Calculated properties

## In3Ga5P2As6 (P1), neutral Cu interstitial, 32-atom cell, from the pure elements
DFT (LDA) results
remark: doubtful: it includes the strain energy of another functional's geometry
E_form: 1.37 eV

## SnGe2 (Pmm2), neutral Ge vacancy (site 4 of 8), 24-atom cell, Sn-rich
DFT (LDA) results
E_form: 2.19 eV

## hexagonal HfFePd6 (P6_3/mmc), neutral Pd monovacancy (site 2 of 2), 32-atom host supercell, chemical potentials taken from the elemental phases
PET-OMat-S (machine-learned potential) results
E_form: 1.82 eV

## rhombohedral Ru (R-3m), neutral vacancy (site 1 of 2), 36-atom host supercell, chemical potentials taken from the elemental phases
DFT-PBEsol results
E_form: 2.72 eV

## orthorhombic Nb2WVS8 (Pmm2), neutral vanadium antisite on the Nb site (site 2 of 2), 24-atom host supercell, chemical potentials taken from the elemental phases
r2SCAN+D3(BJ) results
remark: doubtful: the cells may be in different spin or electronic states, so their differences needn't come from the stated change
E_form: 0.20 eV

## tetragonal CoIrSi4 (P4/mmm), neutral Si antisite on the Co site, 24-atom host supercell, chemical potentials taken from the elemental phases
PET-OMat-S (machine-learned potential) results
E_form: 2.53 eV

## tetragonal Ca2Pt3InGa4 (P-4m2), neutral In antisite on the Ca site, 30-atom host supercell, chemical potentials taken from the elemental phases
r2SCAN+SOC results
remark: doubtful: it includes the strain energy of another functional's geometry
E_form: 2.58 eV

## tetragonal Ta3Mo5 (P4/mmm), neutral Ta monovacancy (site 2 of 2), in the tantalum-rich limit, using a cell of 32 atoms
DFT-r2SCAN results
E_form: 5.03 eV

## Hf3Rh3Ni2B (P-62m), neutral Ni vacancy, 27-atom cell, from the pure elements
r2SCAN+rVV10 results
E_form: 1.69 eV

## cubic ZrRh2Cu (Fm-3m), neutral Zr antisite on the Cu site, 32-atom host supercell, chemical potentials taken from the elemental phases
optB86b-vdW results
remark: doubtful: it includes the strain energy of another functional's geometry
E_form: -1.90 eV

## monoclinic PbP2O6 (P2_1/c), neutral H in an interstitial position, 72-atom host supercell, chemical potentials taken from the elemental phases
r2SCAN+rVV10 results
E_form: 2.53 eV

## Ag5Se (P-62m), neutral Ag vacancy (next to 10 Ag and 2 Se), 36-atom cell, Ag-rich
DFT-HSE06 results
remark: doubtful: it includes the strain energy of another functional's geometry
E_form: 0.38 eV